Calculated properties

We ran hybrid DFT (HSE06) on the (10-10) surface of Ta2Fe3Ga (space group P63/mmc) (12.5 Å film) (remark: doubtful: it includes the strain energy of another functional's geometry) and found that its specific surface energy is 2.44 J/m^2.

When the (110) surface plane of SrCaPtAu (space group F-43m, #216) (thickness t = 7.6 Å) is calculated with PET-OMAD-S (machine-learned potential), the specific surface energy is 0.61 J/m^2.

We ran DFT (LDA) on the (110) surface plane of wolframite-type ScTaO4 (space group P2/c, #13) (thickness t = 7.3 Å) (remark: doubtful: it includes the strain energy of another functional's geometry) and found that its specific surface energy is 1.63 J/m^2.

We ran MEAM (force field) on the (111) surface plane of fcc Co (thickness t = 14.0 Å) and found that its specific surface energy is 2.09 J/m^2. When Co (Fm-3m) is measured, the mean surface energy is 2.282 J/m² (high temperature, near melting point).

We ran mBEEF on the (010) surface plane of RuCrO4 (space group Cmmm, #65) (thickness t = 9.6 Å) (remark: doubtful: it includes the strain energy of another functional's geometry) and found that its specific surface energy is 0.83 J/m^2.

When the (111) surface plane of TmIn3 (space group Pm-3m, #221) (thickness t = 5.3 Å) is calculated with PET-OMat-S (machine-learned potential), the specific surface energy is 0.63 J/m^2.

When the (001) surface plane of BaNiGe (space group Cmce, #64) (thickness t = 11.6 Å) is calculated with r2SCAN+rVV10, the specific surface energy is 1.26 J/m^2.

We ran DFT-PBEsol on the (10-10) surface plane of Fe6SiGe2 (space group P-62m, #189) (thickness t = 5.6 Å) and found that its specific surface energy is 2.10 J/m^2.

When the (10-10) surface plane of Mg6La2Ge3 (space group P-62m, #189) (thickness t = 21.3 Å) is calculated with PET-OMAD-S (machine-learned potential), the specific surface energy is 0.78 J/m^2.

We ran EAM (force field) on the (100) surface plane of WCo2Ni (space group I4/mmm, #139) (thickness t = 9.0 Å) and found that its specific surface energy is 2.15 J/m^2.

We ran r2SCAN+SOC on the (11-20) surface plane of CaYCu2Ge2 (space group P-3m1, #164) (thickness t = 6.3 Å) (remark: doubtful: it includes the strain energy of another functional's geometry) and found that its specific surface energy is 1.44 J/m^2.

When the (010) surface plane of monoclinic double perovskite Sr2ScNbO6 (thickness t = 11.4 Å) is calculated with r2SCAN+rVV10 (remark: doubtful: it includes the strain energy of another functional's geometry), the specific surface energy is 1.53 J/m^2.

When the (11-20) surface plane of ordered Mg0.2Cd0.2Hg0.6S (space group R3m, #160) (thickness t = 8.3 Å) is calculated with HSEsol (remark: doubtful: it includes the strain energy of another functional's geometry), the specific surface energy is 0.36 J/m^2.

When the (010) surface of K3Na2I5 (space group Immm) (13.7 Å film) is calculated with DFT-PBEsol, the specific surface energy is 0.09 J/m^2.

When the (110) surface of FeIr2Ni8 (space group C2/m) (10.3 Å film) is calculated with HISS (remark: doubtful: it includes the strain energy of another functional's geometry), the specific surface energy is 1.64 J/m^2.

We ran MS-PBEl on the (010) surface plane of YWN3 (space group C2/m, #12) (thickness t = 7.1 Å) (remark: doubtful: it includes the strain energy of another functional's geometry) and found that its specific surface energy is 1.23 J/m^2.